Simulation summary

| Crystal | Space group | System | Method | Result | experiment |
|---|---|---|---|---|---|
| NaCdP | P6_3/mmc | - | DFT (PBEsol) | E_f -0.27 eV atom⁻¹ | - |
| Hf3TaO | Pm-3m | - | PET-OMat-S (machine-learned potential) | mean atomic volume 17.5 Å3/atom | - |
| Y3AgZn2 | P-3m1 | - | PET-OMAD-S (machine-learned potential) | mean atomic volume 22.3 Å3/atom | - |
| 1:2 ordered perovskite barium calcium tantalate | - | - | DFT (PBEsol) | ⟨ε_∞⟩ 4.624; directionally averaged long-wavelength refractive index 2.150; birefringence (n_e − n_o) -0.035 | - |
| CdSbS2Br | C2/m | - | DFT (PBEsol) | ⟨ε_∞⟩ 9.130; directionally averaged long-wavelength refractive index 3.022 | - |
| Pb2Cd2SSe3 | Pm | - | optPBE-vdW | mean atomic volume 26.4 Å3/atom | - |
| InGa3Sb3As | Pmm2 | -0.75% uniaxial strain along [100] | MACE-MPA-0 (machine-learned potential) | minimum optical phonon frequency ω_min at the Γ point (imaginary modes negative) 42.37 1/cm | - |
| BaZnOPo | P6_3mc | - | hybrid DFT (HSE06) | calculated E_g (direct) 1.826 eV | - |
| CsCl-type CoSi | Pm-3m | +1% uniaxial strain along [001] | DFT (r2SCAN) | mean atomic volume 10.6 Å3/atom | - |
| Pt2InGa | P4/mmm | - | DFT (PBEsol) | electronic DOS in a window of about ±0.2 eV centered on the Fermi energy 0.408 states/eV per atom; single-crystal elastic constant C11 172.2 GPa; single-crystal elastic constant C12 189.1 GPa; single-crystal elastic constant C13 148.6 GPa; single-crystal elastic constant C33 215.1 GPa; single-crystal elastic constant C44 23.03 GPa | - |
| Heusler TiCo2Ge | - | on the lattice of TiCo2Si | DFT (r2SCAN) | total magnetic moment per atom 0.50 μB/atom | unstrained TiCo2Ge (Fm-3m): saturation moment per atom = 0.5 μB (low temperature compared to Tc, SQUID magnetometry) |
| magnesium germanium diphosphide | P-4m2 | - | DFT (r2SCAN) | mean atomic volume 22.0 Å3/atom | - |